First-principles data

r2SCAN meta-GGA predicts that the calcium palladium germanide Ca3PdGe3 (Cmcm, orthorhombic) has a net magnetic moment μ of 0.0 μ_B/atom.
r²SCANh predicts that Ba7SnNb16O48 (Fmm2) has a net magnetic moment μ of 0.0 μ_B/atom.
r²SCAN+rVV10 predicts that the lutetium silver selenide LuAgSe2 (P2_12_12_1, orthorhombic) has a formation energy from the elements of -1.4 eV atom⁻¹.
GW (G0W0 from r²SCAN) predicts that the beryllium aluminum telluride BeAl2Te4 (I-4, tetragonal) (start: r²SCAN) has a calculated VBM–CBM gap of 3.0 eV.
r2SCAN meta-GGA predicts that the (40-1) surface of lutetium nickel lead germanide Lu4Ni2PbGe4 (C2/m, monoclinic) (non-spin-polarized) has a work function of 4.2 eV.
HSE06 hybrid DFT predicts that ZnPb2O2Cl2 (C2/m, monoclinic) has a calculated smallest direct gap of 3.64 eV.
r2SCAN meta-GGA gives intermetallic EuRuIn5 (P4/mmm, tetragonal) a modulus of rigidity of 42 GPa and a Young's modulus E of 103 GPa.
HSE06, as a correction to r²SCAN+rVV10 gives the (010) fergusonite NbYO4 surface (C2/c, monoclinic) an ionization energy (HSE06) of 8.44 eV and a hybrid-functional (HSE06) electron affinity at the most stable facet of 3.22 eV.
r²SCAN+rVV10 predicts that the neutral point defect V_Zn in cadmium zinc telluride CdZnTe2 (I-42d, tetragonal) (zinc chemical potential at its upper limit) has an E_f of 2.6 eV.
HSE06 hybrid DFT gives Si4TeS3 (P-1, triclinic) a calculated VBM–CBM gap of 0.4 eV.
r²SCAN+D4 predicts that As4S5 (P21/m) has a density of 3.32 g/cm³ and a formation energy ΔEcp relative to the most competing phases of 7 meV/atom. In experiments on As4S5 (P21/m), the density is 3.385 g/cm³ (uzonite).
HSE06 hybrid DFT predicts that spinel Mg2GeO4 has a calculated smallest direct gap of 5.19 eV and a calculated band gap with SOC of 5.18 eV. Measurements on Mg2GeO4 (spinel, Fd-3m) find an optical gap of 5.1 eV (film, spectroscopic ellipsometry).